Simulation summary

When an O atom (neighbours In at 1.99 Å (which has 4 O), In at 2.02 Å (5 O), Ga at 2.05 Å (5 O); 2.85 Å from the defect) at an O vacancy (charge +2; the missing O was bonded to 1 In and 2 Ga; nearest metals Ga at 2.4 Å, In at 2.5 Å, Ga at 2.5 Å, In at 3.1 Å and Ga at 3.6 Å) in amorphous In-Ga oxide (In:Ga = 1:2) (1 eV broadening, energy scale calibrated to ZnO's measured peak) is calculated with r2SCAN with half a core hole (remark: such values missed their lab check; a learned potential made the glass; includes a lasting rearrangement of the glass), the onset of the O K-edge absorption (where the cross-section reaches 0.25 Mb) is 530.62 eV, the centroid of the O K-edge absorption (over 528 to 548 eV) is 538.90 eV, the peak energy of the O K-edge absorption (1st of 4 peaks) is 533.2 eV, the peak energy of the O K-edge absorption (2nd of 4 peaks) is 538.2 eV, the peak energy of the O K-edge absorption (3rd of 4 peaks) is 540.3 eV and the peak energy of the O K-edge absorption (4th of 4 peaks) is 543.0 eV.
When rutile TiO2 with 1 Ga for Ti and 1 interstitial Li in 16 formula units (lowest arrangement found, stress-free, space group Cm) is calculated with GGA-PBEsol (remark: not checked against measurements; the rutile cell can't hold a distortion that may lower it), the lowest zone-center optical phonon (49-atom cell, no LO-TO splitting) is 77 cm-1 and the highest zone-center optical phonon (49-atom cell, no LO-TO splitting) is 812 cm-1.
We ran ωB97M-V//ωB97X-D3(BJ) on the gas-phase dissociation TiCl3(dmae)⁺ (rearranged) → TiCl3 + dmae⁺ (rearranged) (dmae: 2-dimethylaminoethoxo) (remark: not checked against measurements) and found that its dissociation energy at 0 K is 0.71 eV.
When an O atom (bonded to 3 In and 1 Ga at 1.90 to 2.34 Å) in amorphous In-Ga-O with In:Ga = 3:1 (defect-free, quenched sample 8) is calculated with r2SCAN meta-GGA (remark: such values missed their lab check; a learned potential made the glass), the quadrupole coupling C_Q of ¹⁷O is -2.70 MHz and the field-gradient asymmetry η is 0.35.
We ran RPBE//r2SCAN+rVV10 on the etch step (*Ge)GeH2Cl + HF(g) + H2O(g) → *GeH + GeH2ClF(g) + H2O(g) (HF breaking the last Ge-Ge back bond, with H2O as the proton's relay) on (111)-oriented germanium in which every top surface atom carries one H atom (1.25 nm² cell) (remark: r2SCAN+rVV10 missed its lab check on barriers; a barrierless path may exist) and found that its activation barrier (from the adsorbed state) is 1.55 eV, its transition-state energy (relative to the separated reactants) is 1.17 eV and its reverse barrier (from the adsorbed products) is 1.24 eV.
When InGaZnO4 (R3m) doped with thallium to 7.7×10²⁰ atoms/cm³ (6.25% of the zinc sites) (crystal with Ga and Zn in separate layers, periodic array of neutral dopants, at the undoped r2SCAN lattice, no spin-orbit coupling) is calculated with LAK on r2SCAN geometries (remark: not checked against measurements), the Fermi level above the conduction band edge (undoped host with as many electrons in rigid bands) is 0.971 eV and the density of states at the Fermi level (undoped host with as many electrons in rigid bands) is 1.5e+21 per eV per cm³.
We ran r2SCAN meta-GGA on Ca substituting for Y neighboring an O-site vacancy in bixbyite yttrium sesquioxide (in its lowest form at each charge) (remark: not checked against measurements) and found that its lowest principal value of the elastic dipole (positive if it expands the crystal) (charge -1, Fermi level at the valence band top) is 2.8 eV, its middle principal value of the elastic dipole (positive if it expands the crystal) (charge -1, Fermi level at the valence band top) is 3.6 eV and its highest principal value of the elastic dipole (positive if it expands the crystal) (charge -1, Fermi level at the valence band top) is 5.5 eV.
When Ti substituting for Al neighboring Zr substituting for Al in wurtzite aluminium nitride (charge 0, spin 1, about Cs symmetry, nucleus: Al with 4 N at 1.88 to 1.92 Å, 3.0 Å from the atom with the most spin) is calculated with r2SCAN on HSE06 geometries (remark: the ground state is unsure), the quadrupole coupling eQVzz/h of ²⁷Al is 4.03 MHz and the net spin on the atom (in its Voronoi cell) is 0.010 electrons.
We ran LAK on r2SCAN geometries on a Ga atom (bonded to 5 O; to 6 O without the defect; 2.38 Å from the defect) at an O vacancy (charge +2; the missing O was bonded to 3 Ga; nearest metals Ga at 2.4 Å, Ga at 2.8 Å, Ga at 2.9 Å, Ga at 3.2 Å and Ga at 3.3 Å) in a-In–Ga–Zn–O with cation ratio In:Ga:Zn = 1:4:1 (remark: such values missed their lab check; a learned potential made the glass; includes a lasting rearrangement of the glass; the sign means little, as η is near 1) and found that its quadrupole coupling C_Q of ⁷¹Ga is 21.0 MHz.
We ran r2SCAN on HSE06 geometries on a B-on-N antisite neighboring Si substituting for B in h-boron nitride (P6_3/mmc, No. 194) (at the measured lattice, charge 0, spin 1/2, about Cs symmetry, nucleus: N with 3 B at 1.43 to 1.46 Å, 2.73 Å from the atom with the most spin, mean of 2 alike) and found that its quadrupole coupling eQVzz/h of ¹⁴N is 0.47 MHz and its net spin on the atom (in its Voronoi cell) is 0.017 electrons.
We ran r2SCAN meta-GGA on heavily aluminum-doped ZnSe (F-43m, 1.4×10²¹ dopant atoms/cm³ on 6.25% of the zinc sites) (periodic array of neutral dopants, at the undoped r2SCAN lattice, no spin-orbit coupling) (remark: the same calculation in HSE06 missed its lab check) and found that its calculated change in the band gap (undoped host with as many electrons in jellium) is -0.029 eV.
When a free-standing 0.63 nm diameter [0001] nanowire of Al3Ir (P63/mmc) (16 atoms per repeat, as Al12Ir4) is calculated with PBEsol on rescaled r2SCAN geometries (remark: this method missed its lab check on elements' work functions; partly reconstructed from the ideal cut; counted from a Fermi level inside its gap), the work function is 4.45 eV.